Compound & Symmetry & System & Theory & Remark & Result \\
\hline
Si$_{0.5}$Ge$_{0.5}$(100)-(2×1) with its dimer atoms each bearing one H & - & etch step (*Si)2GeF2 + HF(g) + H2O(g) → (*Si)GeF3 + *SiH + H2O(g) (HF breaking the Ge-Si back bond, with H2O as the proton's relay; once the site has reacted with 1 HF), initial bond lengths at one Ge site: Ge–F 1.74 and 1.76 Å, Ge–Si 2.39 and 2.39 Å, cell area 1.22 nm² & ωB97M-V//r2SCAN+rVV10 & not checked against measurements; one random arrangement of the alloy & joint adsorption energy of both molecules prior to reaction, with negative values for bound states -0.96 eV; ΔE (separated reactants → separated products) -0.03 eV; ΔE$_{rxn}$ (separated reactants → separated products, most favourable site found) -0.34 eV; final-state energy before desorption, relative to the separated reactants -0.45 eV \\
porous carbon-doped oxide (SiCOH) with a methyl-to-silicon ratio of 2:3 (Si$_{27}$C$_{18}$O$_{45}$H$_{54}$ supercell) & - & reaction Si-CH3 + HCl → Si-Cl + CH4 of one molecule with one Si-CH3 bond, at one 1.84 Å bond picked for a low transition state, with the attacked Si bonded to O at 1.62, O at 1.62, O at 1.63 and C at 1.84 Å, and the leaving C to 3 H and 1 Si at angles of 111°, 111° and 112° to the bond & PBE0-D3(BJ) on r2SCAN+rVV10 geometries & the glass is a bond-switching model & theoretical electronic gap of the cell at k = 0 before the gas molecule enters 7.77 eV; theoretical E$_{g}$ (supercell, Γ, pre-reaction complex) 7.80 eV; theoretical transition-state band gap at Γ 6.68 eV; theoretical Γ-point band gap of the product supercell 7.78 eV \\
monoclinic HfO2 & P21/c & Y on Hf's site, net spin 2 μB at charge +1 and 1 μB at charge 0 & hybrid DFT (HSE06) & the same atoms are lower as another defect; the host itself traps this carrier about as well & trap level E$_{t}$ − E$_{v}$ (+/0) 0.28 eV; trap depth E$_{c}$ − E$_{t}$ (+/0) 5.44 eV \\
amorphous indium gallium zinc oxide (In:Ga:Zn = 1:4:1 in atomic ratio) with interstitial oxygen & - & at a site where it rests at charge 0 as a peroxide ion, with O bonded to Ga at 1.89 Å, In at 2.11 Å, and O bonded to Ga at 1.94 Å, Zn at 2.10 Å & DD-PBE0 & a learned potential made the glass; not checked against measurements, and a related check on crystals missed; a single hole may be bound too weakly; one site in one model & effective correlation energy U -0.25 eV \\
TiSi$_{2}$(001) (Strukturbericht C54, clean surface) & - & N atom (bonded to H and 2 C, and to Ti of the surface) of intact adsorbed HNMe2, adsorption density 0.64 nm⁻² & r2SCAN+rVV10 & the thin slab distorts; the surface is metastable, as it has a lower form & internuclear distance of the nitrogen-hydrogen bond 1.02 Å; internuclear distance of the nitrogen-carbon bond 1.48 Å; bond length between adsorbate N and surface Ti 2.29 Å; height along the surface normal, measured from the adsorbate-free slab's topmost heavy atom 2.4 Å \\
SiO2 on GaN(1-100) & - & Si atom (bonded to 4 O at 1.58 to 1.63 Å; 5.9 Å into the amorphous SiO2 from the interface) in a stack & hybrid DFT (HSE06) & one small model of the interface & ground-state intrinsic atomic orbital (IAO) charge on the silicon atom 1.86 e \\
OH-terminated amorphous SiO$_{2}$ (4.1 OH nm⁻²) & - & reaction O-H* + Hf(NEtMe)4 → O-Hf(NEtMe)3* + HNEtMe (Hf(NEtMe)4 = tetrakis(ethylmethylamido)hafnium) at a full inhibitor layer of bis(dimethylamino)dimethylsilane (bound by SiMe2(NMe2)2 + H* → SiC4H12N* + C2H7N; 2.1 per nm²), less one molecule per cell,, supercell area 1.45 nm², p$_{gas}$ = 10 Pa & transition-state theory on HSE06-D3(BJ)//r2SCAN+rVV10 & not checked against measurements; one patch of a glass that a learned potential made; the reference layer relaxed to a lower form; the slab has a lower form; with estimated vibrations & log10 of the net rate per site in s⁻¹ at 150 °C, for this reaction in the absence of competing ones 4.0; log10 of the net rate per site in s⁻¹ at 250 °C, for this reaction in the absence of competing ones 3.0; log10 of the net rate per site in s⁻¹ at 350 °C, for this reaction in the absence of competing ones 2.0 \\
GaInO$_{4}$Zn & P2/m & hydrogen–oxygen complex (H$_{\mathrm{i}}$–O$_{\mathrm{i}}$), Ga and Zn ordered in rows, charge +1, C1 symmetry, local vibrational mode: the highest of 4, mainly a stretch of O-H & RPBE at r2SCAN's lattice & rough, as the stretch pulls hard on its neighbours & ω$_{harm}$ 3128 cm-1 \\
Si(001) surface with a 2×1 surface unit cell and Cl termination & - & reaction SiH4(g) + Cl* → H* + SiH3Cl(g) (exchange with a surface group; the two bonds swap partners) at a surface Si atom, 2.36 nm² surface cell & r2SCAN+rVV10 & not checked against measurements & E$_{a}$ from the adsorbed state 1.57 eV; ΔE$_{TS}$ with reactants at infinite separation as reference 1.44 eV; reverse activation energy from the adsorbed products 1.37 eV \\
bare Cu(111) & - & reaction [C4H10N]* + HfCp(NMe2)3 → NMe2* + [C4H10N]Hf(C5H5)(NMe2)2 (HfCp(NMe2)3 = (cyclopentadienyl)tris(dimethylamido)hafnium) at a full inhibitor layer of butylamine (bound by BuNH2 → C4H10N* + ½ H2; 6.1 per nm²), less one molecule per cell,, 1.48 nm² cell, gas at 10 Pa & transition-state theory on optB88-vdW//r2SCAN+rVV10 & not checked against measurements; a higher saddle may lie on the way; an inhibitor lifts off the surface, over an unknown barrier; from a constrained structure, not a true saddle; includes a rearrangement of the surface; the top may be a constrained point on the way into the layer; with estimated vibrations & log10 k$_{fwd}$ (k$_{fwd}$ in s⁻¹, adsorbed reactant) at 250 °C -11.3 \\
the aqueous cleavage of the Si-Si bond of Si(NH2)3-SiH3 (a cluster model of silicon-rich nitride) by HF & - & 3 further explicit waters, etchant at 1 mol/L, associative path & DLPNO-CCSD(T)/CBS//B3LYP-D4 plus ωB97M-V/SMD solvation & this method missed its lab check & ΔG(INT3, adduct) vs. separated reactants at 25 °C -52.2 kJ/mol; Gibbs energy change from the isolated reactants to the fourth transition state (silicon–fluorine bond formation) at 25 °C -5.2 kJ/mol; Gibbs free energy change from the separated reactants to the fourth intermediate (an adduct) at 25 °C -47.9 kJ/mol; Gibbs energy of the fifth transition state relative to the separated reactants (Si-Si breaks, 25 °C) -6.9 kJ/mol; Gibbs energy of the fifth intermediate relative to the separated reactants (with the bond broken and a new group on the center, 25 °C) -56.1 kJ/mol; Gibbs energy of the sixth transition state relative to the separated reactants (H transfer, 25 °C) -47.7 kJ/mol \\
electron-impact ion-pair formation from gas-phase AsS$_{2}$ giving AsS⁺ and S⁻ & - & - & PBE0-D3(BJ)//ωB97X-D3(BJ) & not checked against measurements & 0 K thermochemical limit for the reaction 8.69 eV \\
amorphous Si3N4 with 4.3 NH2 and 4.3 NH per nm² & - & reaction N-H* + Mo(MeCp)(CO)2(NO) → N-Mo(CO)2(NO)* + MeCpH (Mo(MeCp)(CO)2(NO) = dicarbonyl(methylcyclopentadienyl)(nitrosyl)molybdenum) at a full inhibitor layer of acetylacetone (enol) (bound by Hacac + NH2* → C5H7O2* + NH3; 3.4 per nm²), 1.16 nm² cell & optB88-vdW//r2SCAN+rVV10 & not checked against measurements; from a constrained structure, not a true saddle; its edge-sharing tetrahedra may be unusually reactive; one patch of a glass that a learned potential made; the slab has a lower form & ΔE‡ relative to the separated reactants 5.01 eV; activation barrier relative to the adsorbed state 5.83 eV; change in transition-state energy on inhibition, inhibited minus uninhibited, most favourable site on each surface 4.56 eV \\
O at the asymmetric 35.4° grain boundary (1 -4 1)/(-11 -4 5) (Σ27) in bcc Mo & - & minimum-energy arrangement found, solute density 1.58 atoms nm⁻² & PBEsol + Landauer transport & the same calculation in r2SCAN missed its lab check on pure metals' clean boundaries; the solute changed the boundary's structure & solute contribution to the specific grain boundary resistance 0.103 fΩ m²; resistance-area product 1.01 fΩ m²; average probability that an electron coming from the (1 $\bar{4}$ 1) grain is reflected 56.3 %; average probability that an electron coming from the ($\bar{1}$1 $\bar{4}$ 5) grain is reflected 55.7 %; Landauer conductance per unit area 0.5538 ×10¹⁵ S/m² \\
OH-terminated amorphous Al$_{2}$O$_{3}$ (7.2 OH nm⁻²) & - & reaction O-H* + MoCl5 → O-MoCl4* + HCl at a full inhibitor layer of (dimethylamino)dimethyl(octyl)silane (bound by SiMe2(nOct)(NMe2) + H* → SiC10H23* + C2H7N; 2.7 per nm²), less one molecule per cell,, 1.11 nm² supercell & rev-vdW-DF2//r2SCAN+rVV10 & not checked against measurements; energies may be too low, as the slab itself rearranged; one patch of a glass that a learned potential made; the slab has a lower form & ΔE‡ relative to the separated reactants 0.17 eV; activation barrier relative to the adsorbed state 0.92 eV; change in transition-state energy on inhibition, inhibited minus uninhibited, most favourable site on each surface 1.18 eV; reaction energy before product desorption, relative to the separated reactants -0.48 eV; reaction energy between isolated reactants and isolated products -0.67 eV \\
Ge-I & - & copper on a lattice site (CuGe), total magnetic moment 2 μB for q = -1 and 1 μB for q = -2 & HISS & the spin is unsure & generalized coordinate change ΔQ, charge states -1/-2 2.33 amu^½ Å; largest atomic displacement between the -1 and -2 charge states 0.09 Å \\
aqueous reaction Si(OH)$_{3}$-NH$_{2}$ + NH$_{2}$O⁻ (Si–N scission, SiN_x cluster model) & - & associative attack at 1 molar etchant, with 3 more water molecules included explicitly & DLPNO-CCSD(T)/CBS//B3LYP-D4 plus ωB97M-V/SMD solvation & this method missed its lab check & ΔG(INT3, adduct) vs. separated reactants at 25 °C -14.9 kJ/mol; ΔG(TS4) vs. separated reactants (Si–N cleavage, 25 °C) -11.6 kJ/mol; relative Gibbs energy of the post-reaction complex (25 °C, separated reactants as zero) -49.3 kJ/mol \\
MoO$_{2}$(NH)Cl* dissociation to MoO$_{2}$NCl* and H* on the Mo/N termination of β-Mo$_{2}$N(001) & - & - & r2SCAN+rVV10//rev-vdW-DF2 & this method puts whole depositions too far uphill; the program warned about an electronic state & ΔE$_{rxn}$ (species adsorbed separately) 0.34 eV \\
gas-phase reaction NiHI → Ni + HI & - & - & transition-state theory on PBE0-D3(BJ) & not checked against measurements; the saddle lies below the separated products; spin-orbit coupling is treated only roughly; a ground state's spin is unsure & log10 of the first-order rate coefficient at the high-pressure limit, in s⁻¹, at 200 °C -6.8; log10 of the first-order rate coefficient at the high-pressure limit, in s⁻¹, at 300 °C -3.0; log10 of the first-order rate coefficient at the high-pressure limit, in s⁻¹, at 400 °C -0.4 \\
pair of neutral Tc and Te atoms in vacuum & - & minimum-energy electronic state among those found & scalar-relativistic r2SCAN & - & excitation energy from the lowest to the next electron configuration found at 1.4 Å 0.50 eV; excitation energy from the lowest to the next electron configuration found at 1.5 Å 0.36 eV; excitation energy from the lowest to the next electron configuration found at 1.6 Å 0.41 eV; excitation energy from the lowest to the next electron configuration found at 1.8 Å 0.10 eV; excitation energy from the lowest to the next electron configuration found at 2 Å 0.49 eV; excitation energy from the lowest to the next electron configuration found at 2.2 Å 0.78 eV \\
non-crystalline In–Ga–Zn oxide with [In]:[Ga]:[Zn] = 1:2:1 & - & O atom (bonded to 2 In and 1 Ga; 3.66 Å from the defect) at interstitial H (charge -1; as H on metal; nearest metals Zn at 1.7 Å, Ga at 1.9 Å, Zn at 2.6 Å, Ga at 2.9 Å and In at 3.0 Å) & HSE06 on r2SCAN geometries & such values missed their lab check; a learned potential made the glass; usually not the lowest form at this charge; includes a lasting rearrangement of the glass & NQCC C_Q for ¹⁷O 5.17 MHz \\
one potassium atom on free-standing monolayer 1H-MoS$_{2}$ with a vacancy of one molybdenum and three of its sulfur neighbours (cut from the upper face) & - & at the energy maximum along the penetration reaction coordinate & r2SCAN+rVV10 & - & distortion energy of the sheet 2.45 eV \\
bare Ru(0001) & - & HfCl4 adsorbed on a full inhibitor layer of N,N-dimethylaniline (bound by PhNMe2 → C8H10N* + ½ H2; 1.9 per nm²), less one molecule per cell,, 1.57 nm² cell & transition-state theory on rev-vdW-DF2//r2SCAN+rVV10 & not checked against measurements; with estimated vibrations & Arrhenius activation energy E$_{a}$,des for desorption of the intact molecule, T = 250 °C 2.72 eV; base-10 logarithm of the rate constant for desorption of the intact molecule in s⁻¹ at 150 °C -14.9; base-10 logarithm of the rate constant for desorption of the intact molecule in s⁻¹ at 250 °C -8.7; base-10 logarithm of the rate constant for desorption of the intact molecule in s⁻¹ at 350 °C -4.5 \\
gas-phase dissociation InMe(AsH3) → In(AsH3) + CH3 & - & - & r2SCAN-D4//ωB97X-D3(BJ) & not checked against measurements & bond cleavage energy at 0 K 2.04 eV \\